Calculated properties

* Nb6O [C2/m], F substituting for O, 1 in 4: PBEsol substitutional energy 2.41 eV
* L10 CoPt [P4/mmm]: PBEsol+DMFT max. long-lived d moment (PM state) 1.417 Bohr magnetons, largest instantaneous d-shell magnetic moment 1.852 Bohr magnetons
* chalcopyrite CdGeAs2, Ge-site Cr, 1 in 8: PBEsol+U total magnetic moment per cell 2.015 Bohr magnetons, maximum local spin moment 3.327 Bohr magnetons
* Y5PdIn4 (101) surface [P4/mmm], 13.8 Å film: HSE06 (remark: doubtful: it includes the strain energy of another functional's geometry) surface formation energy 1.21 J/m²
* FeCo3Al2 [P4/mmm], Co-site Ni (8-fold site), 1 in 12: PBEsol total magnetic moment per cell 20.84 Bohr magnetons, maximum local spin moment 2.816 Bohr magnetons
* CaFeGaO4 [Cmcm], neutral O-site vacancy (4-fold site), 28-atom cell, from the pure elements: r2SCAN E_f 5.00 eV
* Mg4IrPdGe2 [P-6m2], neutral Pd-site vacancy, 32-atom cell, from the pure elements: PBEsol E_f 2.74 eV
* PtCu3 [Pm-3m], Si substituting for Pt, 1 in 8: PBEsol substitutional energy -0.23 eV
* AgCd2GaS4 [I-42m]: PBEsol (remark: without LO-TO splitting) highest Γ-point phonon frequency 334 cm⁻¹
* Hf2V2C3N [Pmmm]: PBEsol+DMFT max. long-lived d moment (PM state) 0.533 Bohr magnetons, largest instantaneous d-shell magnetic moment 1.830 Bohr magnetons
* MnPd2Ga [P4/mmm], neutral Ga-site vacancy, 32-atom cell: HSE06 density of states N(E) averaged over approximately EF ± 0.4 eV 0.261 states/eV per atom, spin polarization near the Fermi level -16.24 %, total magnetic moment per cell 37.74 Bohr magnetons, maximum local spin moment 4.447 Bohr magnetons
* In2BiTe (001) surface [Cmcm], 12.3 Å film: HSEsol+SOC (remark: doubtful: the gap is so narrow that the bands may be crossed or inverted) calculated Eg 0.14 eV